First-principles data

rVV10 run on Ti4STe7 (P3m1) (remark: without LO-TO splitting) finished: highest Γ-point phonon frequency = 300 cm⁻¹
r2SCAN+rVV10 run on Al6Se5Te (C2/m) finished: electronic density of states near the Fermi level (within about 0.4 eV) = 0.364 states/eV per atom
rev-vdW-DF2 run on S2Se2Sn3Te2 (P3m1) finished: formation energy from the elements = -0.26 eV atom⁻¹
DFT-PBEsol run on AuCa2Cu (Amm2) finished: polycrystalline Poisson's ratio ν (Hill average) = 0.304, aggregate compressional wave velocity V_P = 3.567 km/s, transverse sound velocity v_t of the polycrystalline aggregate = 1.894 km/s, θ_D from elastic constants = 219.3 K
HSE12 run on In2GaAl2Sb5 (R3m), at 1 GPa finished: volume per atom = 30.7 Å^3/atom
DFT-PBEsol run on GaNbPt (F-43m) finished: min. optical phonon freq. at Γ (imag. as negative) = 191.5 cm⁻¹
DFT-r2SCAN run on Al4As2BiN (I-4) finished: mass per unit volume = 4.835 g/cm³, average nearest-neighbor distance = 2.183 Å, unit cell dimension a = 5.521 Å, c-axis lattice parameter = 10.83 Å, mean bond length between the Bi site and its 4 nearest neighbours = 2.640 Å
PET-OMat-S+D3(BJ) (machine-learned potential) run on Rb2PbCd2Se4 (C2/m), +1% uniaxial strain along [010] finished: energy difference ΔE with respect to the unstrained lattice = 0.395 meV/atom, uniaxial normal stress (compression negative) = 0.411 GPa